Calculated properties

Compound & Symmetry & Theory & Lowest optical phonon at the zone centre (negative if imaginary) [cm⁻¹] \\
\hline
β-As2Te3 & R-3m, rhombohedral & LDA & 50.70 \\